First-principles data

According to HSE06 hybrid DFT, ordered Si$_{0.5}$Ge$_{0.5}$N$_2$ (#14) has a SiN$_2$–GeN$_2$ mixing energy (Pa$\bar{3}$ endmembers as reference) of 17.18 meV/atom.
At the DFT (PBEsol) level, ordered Si$_{0.125}$Ge$_{0.875}$N$_2$ (#148) shows a SiN$_2$–GeN$_2$ mixing energy (Pa$\bar{3}$ endmembers as reference) of 6.695 meV/atom.